DFT results

- CuHg₂BS₄ [I4̄]: r²SCANh net moment 0.0 μB per atom
- α-CoI₂: r²SCAN+rVV10 net moment 0.0 μB per atom
- NdScCl₃ [C2/m]: r²SCAN+rVV10 (remark: 4f moments left out) net moment 0.0 μB per atom
- CsNiCrF₆ [Imma]: r²SCAN+U (remark: the magnetic order is undecided) net moment 0.0 μB per atom
- KCuZrS₃ [Cmcm]: HSE06 hybrid DFT net moment 0.0 μB per atom
- BaLaCuSe₃ [Pnma]: r2SCAN meta-GGA net moment 0.0 μB per atom
- BaMoTeO₅F₂ [P2₁/c]: r2SCAN meta-GGA net moment 0.0 μB per atom
- cubic CaHfF₆: r2SCAN meta-GGA net moment 0.0 μB per atom